Simulation summary

An As-for-Si substitution in tetragonal GaFe2Si (space group P4/mmm, no. 123) (substituted fraction x = 1/8) was studied in PBEsol+DMFT, where its maximum PM-phase persistent d-shell moment equals 0.231 Bohr magnetons and its largest instantaneous d-electron local moment equals 1.646 Bohr magnetons.
Within GGA-PBEsol, orthorhombic BiMnSe2Br(001) surface (space group Pnma, no. 62) (film thickness 12.7 Å) (remark: not the ground state) is found to have an E_vac − E_F of 4.0 eV.
orthorhombic Zn5Rh2La(010) surface (space group Immm, no. 71) (film thickness 7.5 Å) was studied in GGA-PBEsol, where its surface formation energy equals 1.1 J/m².
tetragonal Ag5Zr(110) surface (space group P4/mmm, no. 123) (film thickness 8.3 Å) was studied in HISS, where its E_vac − E_F equals 3.8 eV.
monoclinic SnIn2YSe4 (space group P2/m, no. 10) was studied in optPBE-vdW, where its density of states within about 0.4 eV of the Fermi energy equals 0.329 states/eV per atom.
The (001) surface of W4Mo3 (space group C2/m) (5.2 Å film) was studied in r²SCAN, where its E_vac − E_F equals 4.0 eV.
Within HSE, rhombohedral TlVF2(11-20) surface (space group R-3m, no. 166) (film thickness 6.5 Å) is found to have a magnetic moment per atom of 0.8 μ_B/atom.
Within r²SCAN, a film, in (010) orientation, of ZnCo2Hf2 (≈10-Å-thick layer with the outermost Co substituted by Fe, indices in the ordered crystal's lattice basis) is found to have a magnetic moment per atom of 0.4 μ_B/atom.
Within PET-OMAD-S (machine-learned potential), a neutral Au vacancy defect (next to 4 Al and 8 Pd) in tetragonal AlAu3Pd4 (space group I4/mmm, no. 139) (vs. pure elements, 32 atoms/cell) is found to have a formation energy E_f of 1.1 eV.
Within HSE, a P-for-S substitution in rhombohedral V2CS (space group R-3m, no. 166) (substituted fraction x = 1/7) (remark: doubtful: it includes the strain energy of another functional's geometry) is found to have an energy of substitution of 0.7 eV.
rhombohedral ordered InTe0.5S0.5 (space group R3m, no. 160) was studied in LDA, where its hole effective mass (harmonic mean over directions) equals 0.306 mₑ.
Within LDA, rhombohedral Sc2MgSe(11-20) surface (space group R-3m, no. 166) (film thickness 9.0 Å) is found to have a density of states within about 0.2 eV of the Fermi energy of 0.972 states/eV per atom.
Within GGA-PBEsol, tetragonal GaMnGe (space group I4/mmm, no. 139) is found to have an average volume per atom of 14 A^3/atom.
A neutral Sn antisite on the S site (next to 1 Pb and 5 Sn) in tetragonal Sn4PbS5 (space group I4, no. 79) (vs. pure elements, 30 atoms/cell) was studied in HSE (remark: doubtful: it includes the strain energy of another functional's geometry), where its formation energy E_f equals 1.8 eV.
ScPd6Ga2 (space group C2/m) was studied in OFR2, where its theoretical band gap equals 0.0 eV.
Ge substituting for Sn in Zr3SnN (space group Cmcm) (1 in 6) was studied in r2SCAN-L, where its density of states within about 0.4 eV of the Fermi energy equals 0.491 states/eV per atom.
Within WC, a neutral P antisite on the Ga site (site 1 of 3) in monoclinic Ga3In4P3As4 (space group Cm, no. 8) (vs. pure elements, 42 atoms/cell) (remark: doubtful: it includes the strain energy of another functional's geometry) is found to have a formation energy E_f of 2.2 eV.
Within r²SCAN, hexagonal Al3In2PdY3 (space group P-62m, no. 189) is found to have a density of states within about 0.2 eV of the Fermi energy of 0.287 states/eV per atom.
orthorhombic Co7Rh3(110) surface (space group Amm2, no. 38) (film thickness 3.9 Å) was studied in HISS (remark: doubtful: it includes the strain energy of another functional's geometry), where its surface formation energy equals 1.6 J/m².
Within GGA-PBEsol, a neutral Br vacancy defect in a sheet of Mn2CdBr6 (36-atom host supercell) is found to have a theoretical width of the largest electronic gap close to E_F of 1.451 eV and a theoretical energy separation between the highest filled and lowest empty states of 0.028 eV.
Within r²SCAN, P substituting for Te in Be2SeTe (space group I-42d) (1 in 16) is found to have a theoretical width of the largest electronic gap close to E_F of 2.555 eV and a theoretical energy separation between the highest filled and lowest empty states of 0.000 eV.
A neutral In vacancy defect (site 1 of 2) in monoclinic In2CdS2Se2 (space group C2, no. 5) (35-atom host supercell) was studied in r²SCAN, where its average outward movement of the atoms coordinating the defect site equals -0.522 Å and its maximum atomic displacement in the host lattice equals 1.091 Å.
Within r²SCAN, a neutral Ag vacancy defect (16-fold site) in rhombohedral Ag6Pd7 (space group R-3m, no. 166) (52-atom host supercell) is found to have an average outward movement of the atoms coordinating the defect site of -0.013 Å and a maximum atomic displacement in the host lattice of 0.191 Å.
A neutral O vacancy defect in rhombohedral SrB2MnO6 (space group R-3, no. 148) (40-atom host supercell) was studied in HSE, where its theoretical width of the largest electronic gap close to E_F equals 2.844 eV, its theoretical energy separation between the highest filled and lowest empty states equals 2.844 eV, its net magnetic moment of the simulation cell (spin only) equals 14 Bohr magnetons and its largest on-site spin moment equals 3.483 Bohr magnetons.